DFT results

clean Ru(0001) surface, surface Ru atom (bonded to 9 Ru, and to Cl of the adsorbate; level with the adsorbate-free surface's top heavy atom; one of 3 alike) beside reacted SiMe3Cl (split into C3H9Si (on Ru) and Cl (on Ru)), at a coverage of 0.99/nm² by r²SCAN+rVV10 (remark: other products may be lower) -> d_min(Ru–Ru) 2.57 angstrom, max. Ru-Ru bond distance 2.76 angstrom, distance from surface Ru to the bonded Cl atom of the adsorbate 2.49 angstrom